Calculated properties

Formula  Space group  Case  Method  Remark  Electron affinity [eV]
GaMoO3  C2/c  (001) surface, 7.8 Å thick film  DFT-HSE06  not the ground state; doubtful  3.2
cadmium bromide  -  thallium at the cadmium position in a sheet, on 1 of 12 sublattice sites  DFT-r2SCAN  -  6.0
InScSe2  R3m  (11-20) surface, 3.8 Å thick film  DFT-HSE06  -  3.2
BaZrO3  R-3c  (11-20) surface, 11.8 Å film  HISS  -  1.6